Task: estimate the PBEsol result for orthorhombic HfGeO₄ [Pmmm, No. 47].
Answer: harmonic mean of the directional hole effective masses 2.046 m₀, VRH shear modulus G 104.5 GPa, E_VRH 269.7 GPa, Poisson's ratio (Voigt–Reuss–Hill average) 0.291 and polycrystalline P-wave velocity 6.718 km/s

Task: estimate the r²SCAN result for monoclinic Cd₃Zn₃S₂Te₄ [Cm, No. 8].
Answer: harmonic mean of the directional hole effective masses 0.270 m₀

Task: estimate the MN15-L result for tetragonal ScGaAlN₃ [I4mm, No. 107].
Answer: harmonic mean of the directional hole effective masses 0.366 m₀

Task: estimate the PBEsol result for cubic SrCaSi [F4̄3m, No. 216].
Answer: harmonic mean of the directional hole effective masses 0.506 m₀, VRH shear modulus G 20.15 GPa, E_VRH 50.61 GPa, elastic stiffness coefficient c11 75.69 GPa and elastic stiffness coefficient c12 14.00 GPa

Task: estimate the r²SCAN result for monoclinic Sc₂SnSe₂S₂ [Cm, No. 8].
Answer: harmonic mean of the directional hole effective masses 0.521 m₀, highest zone-center phonon frequency of the computed cell 314.1 cm^-1 and energy of mixing ΔE_mix (reference states: Sc₂SnSe₄ and Sc₂SnS₄, both in space group C2/m) 0.375 meV/atom

Q: What does PBEsol give for trigonal BaCa₂Sb₂ [P3̄m1, No. 164]?
A: The harmonic mean of the directional hole effective masses is 0.486 m₀, the VRH shear modulus G is 17.67 GPa, the E_VRH is 44.82 GPa, the elastic stiffness coefficient c11 is 56.09 GPa and the elastic stiffness coefficient c12 is 25.67 GPa.

Task: estimate the HSEsol result for monoclinic Ca₂PbWO₆ [C2/m, No. 12].
Answer: harmonic mean of the directional hole effective masses 0.541 m₀, VRH shear modulus G 38.03 GPa, E_VRH 103.1 GPa, highest zone-center phonon frequency of the computed cell 824.3 cm^-1, Poisson's ratio (Voigt–Reuss–Hill average) 0.355 and polycrystalline P-wave velocity 4.997 km/s

Task: estimate the MVS result for orthorhombic RbTlGeCl₅Br [Imm2, No. 44].
Answer: harmonic mean of the directional hole effective masses 1.378 m₀

Q: What does LDA give for LiY2C3O9F [P-6m2] (remark: doubtful)?
A: The harmonic mean of the directional hole effective masses is 1.621 m₀.

Q: What does HSE06 give for TlTaF6 [R-3] (remark: doubtful)?
A: The harmonic mean of the directional hole effective masses is 1.118 m₀.

Task: estimate the PBEsol result for Sc4GaB3O12 [P-1] (remark: doubtful).
Answer: harmonic mean of the directional hole effective masses 2.389 m₀

Q: What does r²SCAN give for cubic Lu₂Si₂O₇ [Fd3̄m, No. 227]?
A: The harmonic mean of the directional hole effective masses is 1.346 m₀.

Q: What does PBEsol give for monoclinic K₂AcAlSe₄ [P2/m, No. 10]?
A: The harmonic mean of the directional hole effective masses is 0.347 m₀, the VRH shear modulus G is 19.49 GPa, the E_VRH is 49.75 GPa, the Poisson's ratio (Voigt–Reuss–Hill average) is 0.276 and the polycrystalline P-wave velocity is 3.680 km/s.

Q: What does AK13 give for orthorhombic Na₂TlCl₃ [Immm, No. 71] (remark: doubtful)?
A: The harmonic mean of the directional hole effective masses is 1.058 m₀.

Task: estimate the r2SCAN+D3(BJ) result for Hf2ZrTiS4Se4 [C2/m].
Answer: harmonic mean of the directional hole effective masses 0.255 m₀ and highest zone-center phonon frequency of the computed cell 319.2 cm^-1

Task: estimate the PBEsol result for trigonal BaCd₂O₃ [P3̄m1, No. 164] (remark: doubtful).
Answer: harmonic mean of the directional hole effective masses 1.030 m₀

Task: estimate the HSE06 result for rhombohedral GaAl₄As₃Bi₂ [R3m, No. 160] (remark: doubtful: the gap is so narrow that the bands may be inverted).
Answer: harmonic mean of the directional hole effective masses 0.079 m₀

Task: estimate the LDA result for tetragonal PbHg₂MgTe₄ [I4̄, No. 82].
Answer: harmonic mean of the directional hole effective masses 0.707 m₀, VRH shear modulus G 4.60 GPa, E_VRH 13.34 GPa, elastic stiffness coefficient c11 54.20 GPa and elastic stiffness coefficient c12 41.65 GPa

Task: estimate the WC result for monoclinic Ga₂Te₂S [Cc, No. 9].
Answer: harmonic mean of the directional hole effective masses 0.392 m₀

Task: estimate the r2SCAN+D3(BJ)-ATM result for orthorhombic Ca₃ZnO₄ [Cmmm, No. 65] (remark: doubtful).
Answer: harmonic mean of the directional hole effective masses 1.212 m₀

Task: estimate the PBEsol result for tetragonal AgBiF₄ [P4/mmm, No. 123] (remark: doubtful).
Answer: harmonic mean of the directional hole effective masses 4.673 m₀

Task: estimate the SCAN+rVV10 result for monoclinic Mg₂BN₂Cl [C2/c, No. 15].
Answer: harmonic mean of the directional hole effective masses 1.751 m₀

Task: estimate the LDA result for CrAlSe3 [Cmc21] (remark: doubtful).
Answer: harmonic mean of the directional hole effective masses 1.494 m₀

Q: What does LDA give for KAlS2 [I-42d]?
A: The harmonic mean of the directional hole effective masses is 0.845 m₀.